ZrVS3Se [Pm], -0.75% uniaxial strain along [010]; MS-B86bl; magnetic moment: 0.2 Bohr magnetons per atom
Pu2InSi [P4/mmm]; HSE06 (remark: not the ground state; doubtful: it relaxed to a cell whose proportions differ from the given one's by over 8%); theoretical band-gap energy: 0.0 eV
Ti2CrIr2NiGa2 [P-4m2]; PBEsol (remark: without LO-TO splitting); top zone-centre optical mode: 286 1/cm
Fe2Pt3Ni3 [Cm]; PET-OMat-S (machine-learned potential); bulk modulus B0: 199 GPa
Cs2Hg2Br2I3Cl [Pm]; LDA (remark: doubtful); harmonic average of the effective mass of holes over crystal directions: 1.736 m₀
Ru3Mo3Ni2 [P4mm]; WC; density of states N(E) averaged over approximately EF ± 0.2 eV: 0.768 states/eV per atom
V4Ga2GeC [P-3m1]; SevenNet-l3i5 (machine-learned potential); bulk modulus B0: 166 GPa
Mn5Ni [P-62m]; RPA@r2SCAN; heat of formation: 0.0 eV/atom
Ba2CaNAs [P4/mmm]; HSE06; theoretical band-gap energy: 0.3 eV
NaHSe [P21/m]; BEEF-vdW; bulk modulus B0: 18 GPa
Tl2SeCl4Br2 [I4/mmm], +3% isotropic strain within the (001) plane; SCAN; electron effective mass: 0.57 m₀
Ga6IrTeSe [P-62m]; r2SCAN; heat of formation: -0.1 eV/atom
Ta5VAg2 [P-4m2]; r2SCAN; heat of formation: 0.3 eV/atom
BaZrN2 [P4/nmm], [001] axis strained uniaxially by -1.5%; r2SCAN+rVV10; volume per atom: 18 Å³ per atom
Eu2YAl6Ge6 [P-31m]; PET-OMat-S (machine-learned potential); elastic stiffness coefficient c44: 40.26 GPa; Poisson's ratio from the Hill-averaged bulk and shear moduli: 0.273; aggregate compressional wave velocity VP: 4.671 km/s; aggregate shear-wave velocity VS: 2.610 km/s; θD from the mean sound velocity: 309.1 K
CaSb [P6_3/mmc], +4.5% isotropic strain within the (0001) plane; SG4 (remark: doubtful: the k-mesh, or the interpolation on it, may be too coarse); E(ε) − E(0): 31.57 meV/atom; average in-plane stress (tensile positive): 3.151 GPa
FeCu2 [Fmmm], +1.5% biaxial strain in the (001) plane, other dimensions held; GAM (remark: not the ground state); magnetic moment: 0.0 Bohr magnetons per atom
ScSb [P6_3/mmc], input structure: wurtzite (B4); vdW-DF2; bulk modulus B0: 46 GPa; vs measured: ScSb (Fm-3m): bulk modulus 58 GPa
Ba4Al [I4/m]; PBEsol; bulk modulus B0: 12 GPa
Hg5Sn3 [P4/mmm]; r2SCAN; theoretical density: 11.10 g/cc; mean NN distance: 3.229 Å; a-axis length: 3.373 Å; cell length c: 17.86 Å; avg. NN distance at the Hg site (12 neighbors): 3.294 Å
beta-O [R-3m]; DD-RSH-CAM; theoretical band-gap energy: 11.0 eV
Ir7Pb [Fm-3m]; PET-OMAD-S (machine-learned potential); heat of formation: 0.3 eV/atom
TaFe4Au [F-43m]; PBEsol; bulk modulus B0: 243 GPa
C3H6CrN2O6 [P2_1/m], -2.25% isotropic strain within the (001) plane; r2SCAN+rVV10; volume per atom: 10 Å³ per atom